Formula & Symmetry & Functional & Remark & Result & lab value \\
\hline
a-Al$_{0.5}$Sc$_{0.5}$O$_{1.09}$N$_{0.27}$/4H-SiC & - & r²SCAN & a learned potential made the glass & gate dielectric density 3.26 g/cm3; electronic dielectric constant of the gate insulator 3.79 & - \\
Ca$_{3}$PN (110)/SnO$_{2}$ (110) heterojunction, fit 2 & - & r2SCAN+rVV10 with HSE06 band edges & - & band offset VBM(Ca$_{3}$PN) − VBM(SnO$_{2}$) 3.08 eV; band offset CBM(Ca$_{3}$PN) − CBM(SnO$_{2}$) 1.85 eV & - \\
cubic GeTe (100) contacted by V$_{8}$N (100) & - & r2SCAN+rVV10 with HSE06 band edges & this method failed a lab check: a barrier's change between two metals on one substrate & φ$_{Bn}$ 0.442 eV; φ$_{Bp}$ -0.161 eV & - \\
Zn$_{3}$TeSe$_{2}$ & Cc & r²SCAN & - & ΔH$_{f}$ -0.7 eV atom⁻¹ & - \\
Rh(001) on GeO2(100) (rutile structure) & - & r2SCAN+rVV10 & - & interfacial separation 1.56 Å & - \\
NdPt$_{2}$ (100)/TiO$_{2}$ (112) (I4$_{1}$/amd) stack & - & r2SCAN+rVV10 & - & shortest interatomic distance across the interface 2.33 Å; interface dipole barrier -2.32 eV & - \\
WC (10$\bar{1}$0)/PdF$_{4}$ (010) stack & - & r2SCAN+rVV10 & this method failed a lab check: work of separation & interfacial work of separation 2.56 J/m2 & - \\
Sr$_{3}$GeO (010)/MgTe$_{2}$ (100) heterojunction & - & r2SCAN+rVV10 with HSE06 band edges & - & band offset VBM(Sr$_{3}$GeO) − VBM(MgTe$_{2}$) 0.697 eV; band offset CBM(Sr$_{3}$GeO) − CBM(MgTe$_{2}$) -0.388 eV & - \\
TlSbTe$_{2}$ (10$\bar{1}$4)/AlInN$_{2}$ (100) [wurtzite (11-20)] stack & - & r2SCAN+rVV10 & - & interfacial work of separation 0.946 J/m2; shortest interatomic distance across the interface 2.11 Å; interface dipole barrier 0.321 eV & - \\
orthorhombic ZrSrO$_{3}$ & Pnma & r²SCAN & - & density 5.42 g/cm3; signed distance to the hull of all other phases (positive above) -38 meV/atom; cohesive energy (E$_{coh}$) 6.79 eV atom⁻¹ & density = 5.45 g/cm³ \\
WSe$_{2}$/HfS$_{2}$ heterobilayer & - & HSE06 with r2SCAN's spin-orbit shift & - & calculated bandgap of HfS$_{2}$ 2.01 eV; calculated bandgap of WSe$_{2}$ 1.72 eV & - \\
tetragonal BaTiO$_{3}$ (100) contacted by SrPd$_{5}$ (10$\bar{1}$0), fit 2 & - & r2SCAN+rVV10 with HSE06 band edges & this method failed a lab check: a barrier's change between two metals on one substrate & φ$_{Bn}$ 0.0651 eV; φ$_{Bp}$ 3.22 eV & - \\